HSE06 predicts that a Be_Si-Mg_Si pair in 4H-CSi (4H polytype, charge 0, spin 1, on the hexagonal site of Si and the hexagonal site of Si, about C1 symmetry, nucleus: Si with 4 C at 1.84 to 1.90 Å, 1.87 Å from the atom with the most spin) (remark: may be spin-contaminated; the isotropic part lacks core polarization) has a Si-29 contact hyperfine constant of 17.1 MHz and an axial spin-dipolar term b of the ²⁹Si A-tensor (A∥ = a_iso + 2b) of -1.43 MHz.